ordered In0.5Al0.5P0.5As0.5 (space group #160), (0001) in-plane biaxial strain of +1% by GFN1-xTB (tight binding) → E(ε) − E(0) 1.684 meV/atom, mean in-plane normal stress in the tension-positive convention 1.135 GPa
2H-CSi, uniaxial strain ∥ [11-20]: -1.5% by EDIP (force field) → E(ε) − E(0) 2.913 meV/atom, tension-positive uniaxial stress -6.006 GPa
Al2CuNi (space group #123), (001) in-plane biaxial strain of +2.4% by MACE-MPA-0 (machine-learned potential) → E(ε) − E(0) 3.917 meV/atom, mean in-plane normal stress in the tension-positive convention 2.186 GPa
Zn2SnO4 (space group Pbam), +0.5% biaxial strain in the (001) plane by DFT (PBEsol) → E(ε) − E(0) 0.450 meV/atom, mean in-plane normal stress in the tension-positive convention 1.262 GPa
BaPbHfZrO6 (space group Pmmm), +3% biaxial strain in the (001) plane, other dimensions held by PET-OMat-S (machine-learned potential) → E(ε) − E(0) 28.30 meV/atom, mean in-plane normal stress in the tension-positive convention 9.496 GPa
In3Ga2AlP6 (space group P3m1), -2.4% biaxial strain in the (0001) plane by GFN1-xTB (tight binding) → E(ε) − E(0) 12.27 meV/atom, mean in-plane normal stress in the tension-positive convention -3.494 GPa
BaO3Sn (space group #74), uniaxial strain ∥ [001]: +1.6% by rigid-ion Morse (force field) (remark: doubtful) → E(ε) − E(0) 2.555 meV/atom, tension-positive uniaxial stress 3.614 GPa
alpha-Bi2O5Se (space group #39), (001) in-plane biaxial strain of +1.6% by PBE+D3(BJ) → E(ε) − E(0) 1.935 meV/atom, mean in-plane normal stress in the tension-positive convention 1.154 GPa
ordered In0.75Ga0.25P0.25Sb0.5As0.25 (space group #25), uniaxial strain ∥ [001]: -2% by DFT (PBEsol) → E(ε) − E(0) 1.770 meV/atom, tension-positive uniaxial stress -0.940 GPa
ordered Na0.5Li0.5Ta0.5Nb0.5O3 (space group #146), (10-10) in-plane biaxial strain of +2% by DFT (PBE) → E(ε) − E(0) 5.411 meV/atom, mean in-plane normal stress in the tension-positive convention 3.771 GPa
Ge3Si (space group Cm), +3% biaxial strain in the (001) plane, other dimensions held by Tersoff (force field) → E(ε) − E(0) 22.69 meV/atom, mean in-plane normal stress in the tension-positive convention 5.183 GPa
ordered Cd0.25Zn0.75S0.75Se0.25 (space group #6), (001) in-plane biaxial strain of +1% by Stillinger-Weber (force field) → E(ε) − E(0) 1.756 meV/atom, mean in-plane normal stress in the tension-positive convention 1.284 GPa
Na3As-type Na3Sb, (0001) in-plane biaxial strain of -0.8% by PET-OMAD-S (machine-learned potential) → E(ε) − E(0) 0.649 meV/atom, mean in-plane normal stress in the tension-positive convention -0.460 GPa
ordered Ge0.25Si0.75O2 (space group #81), (001) in-plane biaxial strain of +2.4% by DFT (PBEsol) → E(ε) − E(0) 1.542 meV/atom, mean in-plane normal stress in the tension-positive convention 0.960 GPa
ordered Hf0.75Zr0.25O2 (space group #38), uniaxial strain ∥ [100]: -0.8% by DFT (PBEsol) → E(ε) − E(0) 0.560 meV/atom, tension-positive uniaxial stress -1.960 GPa
BaMn2O5Y (space group #123), uniaxial strain ∥ [001]: +1.2% by PET-OMat-S (machine-learned potential) (remark: not the ground state) → E(ε) − E(0) 0.900 meV/atom, tension-positive uniaxial stress 1.655 GPa
O2Si (space group #180), (11-20) in-plane biaxial strain of +1.5% by PET-OMAD-S (machine-learned potential) → E(ε) − E(0) 3.924 meV/atom, mean in-plane normal stress in the tension-positive convention 3.030 GPa
ordered In0.6Al0.4P (space group #160), uniaxial strain ∥ [0001]: +1.6% by MACE-MPA-0 (machine-learned potential) → E(ε) − E(0) 2.261 meV/atom, tension-positive uniaxial stress 1.878 GPa
Co4Ge7Hf4 (space group #139), +1% biaxial strain in (001), no Poisson relaxation by DFT (PBE) → E(ε) − E(0) 3.717 meV/atom, mean in-plane normal stress in the tension-positive convention 3.828 GPa
MoSSe (space group #156), (0001) in-plane biaxial strain of +0.5% by GFN1-xTB (tight binding) (remark: doubtful: it relaxed to a cell whose proportions differ from the given one's by over 8%) → E(ε) − E(0) 0.514 meV/atom, mean in-plane normal stress in the tension-positive convention 0.834 GPa
PtZrTiS6, sheet, +1.5% biaxial strain in its plane by PET-OMat-S (machine-learned potential) → E(ε) − E(0) 3.521 meV/atom, average in-plane stress (tensile positive) 1.030 N/m
TiRuIrAl (space group P4mm), +2% uniaxial strain along [110] by r2SCAN meta-GGA → E(ε) − E(0) 5.406 meV/atom, tension-positive uniaxial stress 6.512 GPa
ordered CsSnCl1.5Br1.5 (space group #99), (110) in-plane biaxial strain of +1.6% by DFT (PBEsol) (remark: doubtful) → E(ε) − E(0) 1.469 meV/atom
GaB5N5P (space group P3m1), -2.4% biaxial strain in the (0001) plane by PET-OMat-S (machine-learned potential) → E(ε) − E(0) 15.44 meV/atom, mean in-plane normal stress in the tension-positive convention -13.87 GPa
AlAs3Ga2 (space group #156), (0001) in-plane biaxial strain of -1.5% by DFT (PBEsol) → E(ε) − E(0) 5.361 meV/atom, mean in-plane normal stress in the tension-positive convention -2.526 GPa
GeO8Zr3 (space group #121), (001) in-plane biaxial strain of +0.8% by DFT (PBEsol) → E(ε) − E(0) 1.921 meV/atom, mean in-plane normal stress in the tension-positive convention 3.881 GPa
Ba2MoO6Ti (space group #123), uniaxial strain ∥ [110]: -3.6% by PET-MAD-S 1.6 (machine-learned potential) → E(ε) − E(0) 14.83 meV/atom, tension-positive uniaxial stress -10.31 GPa
B2NP (space group #160), (0001) in-plane biaxial strain of +2% by DFT (PBE) → E(ε) − E(0) 10.59 meV/atom, mean in-plane normal stress in the tension-positive convention 9.354 GPa
GeN2OSi (space group #8), (001) in-plane biaxial strain of -1% by DFT (PBEsol) → E(ε) − E(0) 2.425 meV/atom, mean in-plane normal stress in the tension-positive convention -2.730 GPa
CdK2O6Se2 (space group #166), (0001) in-plane biaxial strain of +1% by DFT (PBE) → E(ε) − E(0) 1.009 meV/atom, mean in-plane normal stress in the tension-positive convention 1.130 GPa
Mo3S8Ti (space group #187), (0001) in-plane biaxial strain of -3% by rev-vdW-DF2 → E(ε) − E(0) 27.68 meV/atom, mean in-plane normal stress in the tension-positive convention -8.499 GPa
MoSi6W2 (space group #21), (010) in-plane biaxial strain of -1% by DFT (PBEsol) → E(ε) − E(0) 4.570 meV/atom, mean in-plane normal stress in the tension-positive convention -5.487 GPa